ZnFe2(AsO4)2(OH)2 in P21/c, (010) surface, ending in OH (out of FeAsO3H) over O, FeAsO2 (out of FeAsO3H), O, Zn, O and FeAsO3H
functional: r2SCAN+U
filled surface states above valence top: 1.70 eV
tensile surface stress averaged over directions: 0.9 N/m

Cu2HgGeTe2Se2 in C2
functional: r2SCAN+rVV10 with HSE06 band edges
p type limit above valence band: -0.14 eV
n type limit below conduction band: 0.01 eV

fibrous red phosphorus (P), Li at an interstitial site (Li_i), in the growth that favours it most
functional: r2SCAN+rVV10 with HSE06 band edges
formation energy with Fermi level in mid gap: 0.18 eV

InNbO4 in P2/c, neutral O vacancy, site 4g at 0.29 0.4 0.06, O-rich
functional: r²SCAN
formation energy: 4.73 eV

elemental bismuth-II, (100) surface plane, top layer Bi, then Bi
functional: r2SCAN+rVV10
tensile surface stress averaged over directions: 0.2 N/m

AlN (aluminium nitride), Zr-Mg pair (Zr_Al–Mg_Al)
functional: HSE06
transition level above valence band (+1/0): 0.23 eV
transition level below conduction band (+1/0): 5.37 eV
transition level above valence band (0/-1): 5.06 eV
transition level below conduction band (0/-1): 0.54 eV

ordered Hf0.5Ti0.5As in No. 186, (0001) surface plane, top layer Ti, then As and, on the other side, top layer As, then Hf
functional: r²SCAN
mean surface energy: 2.24 J/m²
mean tensile surface stress averaged over directions: 0.3 N/m

beta-HgS in F-43m, N on S's site, in the growth that favours it most
functional: r2SCAN+rVV10 with HSE06 band edges
formation energy with Fermi level in mid gap: 3.78 eV

LaPd2Si2 in I4/mmm, neutral Pd vacancy, Pd-rich
functional: r²SCAN
formation energy: 1.99 eV

anatase titanium(IV) oxide, P at an interstitial site (P_i)
functional: DD-RSH-CAM
transition level above valence band (+5/+4): 3.78 eV
transition level below conduction band (+5/+4): 0.87 eV

Ba2MgC6O6N6 in No. 148, Mg-site Co (Co_Mg)
functional: r2SCAN with HSE06 band edges
transition level above valence band (+2/+1): 0.19 eV
transition level below conduction band (+2/+1): 5.50 eV
transition level above valence band (+1/0): 1.24 eV
transition level below conduction band (+1/0): 4.45 eV
transition level above valence band (0/-1): 4.54 eV
transition level below conduction band (0/-1): 1.15 eV

BiSiSe3 in No. 148, Se-site F (F_Se), in the growth that favours it most
functional: r2SCAN+rVV10 with HSE06 band edges
remark: further charges may be stable
formation energy with Fermi level at valence band top (charge +1): 0.55 eV
formation energy with Fermi level at valence band top (charge -1): 1.65 eV